Compound & Symmetry & Method & Result \\
\hline
cesium copper zirconium fluoride Cs$_{2}$Cu$_{3}$ZrF$_{12}$ & R-3m, no. 166 & r2SCAN+U & net magnetization 0.06 Bohr magnetons per atom \\
Zn$_{2}$Au$_{2}$YLa$_{2}$Si$_{4}$ & Immm, no. 71 & DFT (r2SCAN) & real part of the dielectric constant at a wavelength of 633 nm 4.9; absorptive part ε$_{2}$ of the complex permittivity for 633 nm light 17 \\
Ni-Au-Zn compound Ni$_{2}$AuZn$_{8}$ & C2/m, no. 12 & DFT (r2SCAN) & absorption cross section per unit volume of a small sphere in water from 400 to 700 nm 13 μm²/μm³; absorption cross section per unit volume of a small sphere in water from 700 to 1350 nm 4.0 μm²/μm³ \\
LaSc2Ga4 & Immm & DFT (r2SCAN) & plasma frequency ω$_{p}$ 2.95 eV; RMS Fermi velocity 3.40 ×10⁵ m/s; λ × ρ$_{0}$ 21.0 ×10⁻¹⁶ Ω m²; smallest intraband plasma frequency 2.01 eV; largest intraband plasma frequency 3.59 eV; resistivity–mean free path product along the best axis 15.0 ×10⁻¹⁶ Ω m² \\
CoMn2O6 & Cmce & r2SCAN+U+rVV10 & Co 3d orbital occupancy per atom 6.9; normalized first moment of the occupied Co 3d projected density of states about the VBM -3.70 eV; Mn 3d orbital occupancy per atom 4.8; normalized first moment of the occupied Mn 3d projected density of states about the VBM -3.88 eV; O 2p orbital occupancy per atom 4.8; normalized first moment of the occupied O 2p projected density of states about the VBM -2.96 eV \\
rubidium beryllium indium bromide RbBeInBr$_{4}$ & P2$_{1}$/m, no. 11 & r2SCAN+rVV10 & calculated E$_{g}$ (direct) 4.12 eV \\
Sc-Ni-Cu compound Sc$_{2}$NiCu$_{3}$ & R-3m, no. 166 & DFT (r2SCAN) & ρλ along the worst axis 15.3 ×10⁻¹⁶ Ω m² \\
TaFr$_{2}$Po$_{3}$O$_{12}$ & R-3m, no. 166 & DFT (r2SCAN) & ρλ along the worst axis 74.3 ×10⁻¹⁶ Ω m² \\